r2SCAN-D4//PBE0-D3(BJ) predicts that the gas-phase reaction Se(SiMe3)2 → Se(SiMe3) + SiMe3 has a bond dissociation enthalpy at 298 K of 329.6 kJ/mol.

ωB97M-V//PBE0-D3(BJ) predicts that the gas-phase reaction V(OMe)4 → V(OMe)3 + OMe (remark: not checked against measurements; unsure, as CCSD(T) disagrees) has a bond dissociation enthalpy at 298 K of 327.5 kJ/mol, a Gibbs energy of reaction at 298 K and 1 bar of 271 kJ/mol, a Gibbs energy of reaction at 500 K and 1 bar of 232 kJ/mol and a Gibbs energy of reaction at 700 K and 1 bar of 193 kJ/mol.

ωB97M(2)//PBE0-D3(BJ) gives the gas-phase reaction InF(OH)2 → InF(OH) + OH (remark: not checked against measurements) a bond dissociation enthalpy at 298 K of 346.2 kJ/mol.

CCSD(T)//PBE0-D3(BJ) predicts that the gas-phase reaction SiF3(NHtBu) → SiF3 + NHtBu (remark: not checked against measurements) has a bond dissociation enthalpy at 298 K of 476.7 kJ/mol.

ωB97M-V//PBE0-D3(BJ) gives the gas-phase reaction MoI3 → MoI2 + I a bond dissociation enthalpy at 298 K of 229.1 kJ/mol, a Gibbs energy of reaction at 298 K and 1 bar of 188 kJ/mol, a Gibbs energy of reaction at 500 K and 1 bar of 158 kJ/mol and a Gibbs energy of reaction at 700 K and 1 bar of 129 kJ/mol.

PBE0-D3(BJ) predicts that the gas-phase reaction NbCl5(NH2Me) → NbCl5 + MeNH2 (remark: not checked against measurements) has a bond dissociation enthalpy at 298 K of 116.7 kJ/mol and a reaction entropy at 298 K and 1 bar of 157 J/(mol K).

PBE0-D3(BJ) gives the gas-phase reaction Hf(tBu)(OMe)3 → Hf(OMe)3 + tBu (remark: not checked against measurements) a bond dissociation enthalpy at 298 K of 254.4 kJ/mol and a reaction entropy at 298 K and 1 bar of 224 J/(mol K).

ωB97M-V//PBE0-D3(BJ) gives the gas-phase reaction MnCp(vtms)(CO)2 → MnCp(CO)2 + SiMe3(vinyl) (vtms: vinyltrimethylsilane) (remark: this method missed its lab check; unsure, as CCSD(T) disagrees; a ground state's spin is unsure) a bond dissociation enthalpy at 298 K of 116.6 kJ/mol, a Gibbs energy of reaction at 298 K and 1 bar of 51 kJ/mol, a Gibbs energy of reaction at 500 K and 1 bar of 6 kJ/mol and a Gibbs energy of reaction at 700 K and 1 bar of -39 kJ/mol.